## Hf2Sn6PS15 (Cm), close pair
r²SCAN results
minimum distance between the two phosphorus atoms: 2.400 Å

## monoclinic InPS4 (No. 5), point defect As_S (site 1 of 2), 25% As doping, +0.75% biaxial strain in the (100) plane
LDA results
remark: doubtful: the moment doesn't fit the electron count, so bands are partly filled on this k-mesh
total spin magnetic moment of the cell: 0.642 Bohr magnetons
highest spin magnetic moment among all atomic sites: 0.175 Bohr magnetons

## rhombohedral Ba2LaO6Ru (No. 148), point defect Ir_Ru, 25% Ir doping
PBE results
computed electronic gap between occupied and empty levels: 0.000 eV

## trigonal AlAsGa2P2 (No. 156), neutral point defect V_As, 24-atom host supercell
PBEsol results
mean outward displacement of first-shell atoms from the defect site: -0.206 Å
maximum atomic displacement in the host lattice: 0.301 Å

## rhombohedral BiLi2NbO6 (No. 148), (11-20) slab, d_slab = 7.8 Å
HSE06@PBE results
computed band gap: 2.58 eV

## α′-Ag3In (Pm-3m)
r2SCAN+D3(BJ)-ATM results
density of states within about 0.4 eV of the Fermi energy: 0.293 states/eV per atom

## 4H-SnS2 (P63mc), sheet, 4 layers
PBE+D3(BJ) results
remark: doubtful
CBM depth below vacuum: 5.33 eV
measured: SnS2 (P-3m1): electron affinity = 4.16 eV (single crystal, 300 K, slight surface contamination, possible band bending, XPS and IPES)

## orthorhombic ordered BiOCl0.75Br0.25 (No. 38), 2D form, 2-layer stack
PBE+D3(BJ) results
IP: 7.30 eV